Calculated properties

A neutral Ge vacancy (site 2 of 3) in SiGe [C2] (30-atom cell) was studied in OFR2, where its computed max. energy gap near EF equals 0.204 eV and its computed ε(lowest unoccupied) − ε(highest occupied) equals 0.000 eV. Measurements on Si0.5Ge0.5 (alloy, amorphous) find an optical gap of 1.43 eV (film, hydrogenated a-Si,Ge:H, about 50 at.% Ge, magnetron sputtered, Tauc plot).
Within r2SCAN+D3(BJ), ScSbS₃ [No. 11] is found to have an average volume per atom of 23.1 Å^3/atom.
Rh5Ni4 [I4/mmm] was studied in r2SCAN+rVV10, where its net magnetization equals 0.85 μ_B/atom.
A neutral V vacancy in a sheet of HfVS2Se2 (36-atom cell) was studied in hybrid DFT (HSE06) (remark: doubtful), where its workfunction equals 6.04 eV.
MgAlGaSnAs₄ [No. 82] was studied in hybrid DFT (HSE06), where its elastic-constant Debye temperature TD equals 311.7 K.
Within SOGGA11, substitutional P on the B site in CrB-type niobium monoboride (1 out of 14) (remark: doubtful: it includes the strain energy of another functional's geometry) is found to have a substitutional energy of 0.57 eV.
a Zn₃In(001) slab [No. 63] (8.4 Å slab) was studied in DFT (PBEsol), where its avg. NN distance rNN equals 2.625 Å, its slab thickness d between the centres of the outermost atoms equals 6.556 Å and its min. internuclear distance equals 2.522 Å.
Within DFT-LDA, substitutional Cd on the Nb site (4-fold site) in Nb₃Si₂ [No. 127] (1 out of 18) is found to have a density of states within about 0.4 eV of the Fermi energy of 0.507 states/eV per atom.